Crystal, Space group, Case, experiment, Method, Remark, Result
orthorhombic ordered InAs0.25Sb0.75, Fmm2, -, -, DFT-HSE06, -, calculated band-gap energy 0.22 eV
orthorhombic LaPdAl, Pnma, fixed GdPdAl cell, -, DFT-PBEsol, -, average nearest-neighbour interatomic distance 2.607 Å; average distance from the La site to its 11 nearest neighbors 3.144 Å
2H-SrNiO3, -, -, -, r²SCAN+rVV10, -, volume per atom 11.7 Å3/atom
orthorhombic Mn2Co3NiAu2N, Fmm2, "-2.25% (001) biaxial strain, out-of-plane dimension fixed", -, r²SCAN+rVV10, -, net magnetization 1.38 μB per atom
MgCdHg4P4, C2/m, -, -, vdW-DF-cx, doubtful: it includes the strain energy of another functional's geometry, formation energy per atom 0.06 eV per atom
Ta3B4, Immm, -, -, DFT (LDA), -, density of states N(E) averaged over approximately E_F ± 0.2 eV 0.268 states/eV per atom
AuBe5-type UNi5, -, biaxially strained by +2% in the (001) plane, -, DFT-r2SCAN, -, volume per atom 12.7 Å3/atom
Ta2MoPt, P4/mmm, -, -, DFT-HSE06, -, volume per atom 16.6 Å3/atom
cubic Rh7Ag, Fm-3m, -, -, PET-OMAD-S (machine-learned potential), -, polycrystalline longitudinal sound velocity 6.066 km s⁻¹; v_t (polycrystal) 3.380 km s⁻¹; θ_D^el 467.1 K
Ti4AlC2O, P-6m2, -, -, r²SCAN+rVV10, -, volume per atom 11.8 Å3/atom
NaLuTe2, P3m1, P3m1 order with 25% unlike pairs, -, DFT-r2SCAN, -, formation energy per atom -1.15 eV per atom
trigonal NbMoInC, P-3m1, -, -, SevenNet-l3i5 (machine-learned potential), -, bulk elastic modulus 162 GPa
CsMg3ZnSbAs2, Pmm2, -, -, PET-OMat-S (machine-learned potential), -, min. optical phonon freq. at Γ (imag. as negative) 26.25 cm⁻¹
Ni5In3, Cmmm, "+1.6% biaxial strain in the (010) plane, other dimensions held", -, DFT-r2SCAN, -, density of states N(E) averaged over approximately E_F ± 0.2 eV 0.582 states/eV per atom; ΔE vs. the undeformed cell 7.042 meV/atom; mean in-plane stress (negative in compression) 4.868 GPa
cubic Cs2ScAgF6, Fm-3m, -, -, DFT-HSE06, -, volume per atom 18.7 Å3/atom
orthorhombic AgAlTe2, Pmn21, -, "AgAlTe2 (chalcopyrite, I-42d): band gap = 2.27 eV (300 K)", OFR2, doubtful: the gap is so narrow that the bands may be crossed or inverted, calculated band-gap energy 0.07 eV